* antiperovskite Sr3SnO: mBJ (remark: doubtful: the gap is so narrow that the bands may be crossed or inverted) calculated band gap 0.1 eV
* tetragonal LaCuAuGe2 (I-4m2): PBEsol formation energy -0.6 eV/atom
* rhombohedral Mg3Ga2O6 (R3m), on the lattice of Mg3In2O6: HSEsol calculated smallest direct gap 3.337 eV
* rhombohedral Mo2Co3 (R-3m): EAM (force field) volume 13 Å³/atom
* orthorhombic La2Ag2AlInGa4 (Pmm2): r²SCAN volume 21 Å³/atom
* tetragonal Rb2SnH5F (I4mm), +1.5% uniaxial strain along [100]: HSE06 lattice constant c 9.154 Å, density 3.195 g/cm³, mean distance to the nearest neighbour 2.125 Å, shortest distance from F to its first shell of neighbours 2.175 Å, longest distance from F to its first shell of neighbours 2.175 Å, mean transverse strain -0.451 %
* tetragonal Pd2Ni2GeTa (P4mm): BEEF-vdW formation energy -0.2 eV/atom
* orthorhombic Ge7C (Pmm2), +3% biaxial strain in the (010) plane: PET-OMat-S (machine-learned potential) volume 21 Å³/atom
* cubic Mg6TiSe8 (Fm-3m): SevenNet-l3i5 (machine-learned potential) shear modulus (Hill average) 27.01 GPa, Young's modulus (Hill average) 69.24 GPa, elastic constant C11 89.51 GPa, elastic constant C12 34.60 GPa, elastic constant C44 26.71 GPa, Poisson's ratio (Hill average) 0.282
* hexagonal CoPtFe6 (P-6m2): LAK (remark: not the ground state; doubtful: it includes the strain energy of another functional's geometry) formation energy 0.0 eV/atom
* monoclinic PNO2F6 (C2/m): HSE06+D3(BJ) calculated band gap 5.6 eV
* tetragonal MgHg4Se2Te3 (I-4m2): SG4 (remark: without LO-TO splitting) highest zone-center phonon 271 cm-1